Within PBEsol, a neutral Mg vacancy (V_{Mg}) (site 3 of 4) in Mg7La (P4/mmm) (under +2% of biaxial strain in the (001) plane, 64-atom cell) is found to have a density of electronic states g(E) within roughly 0.4 eV on either side of the Fermi level of 0.554 states/eV per atom.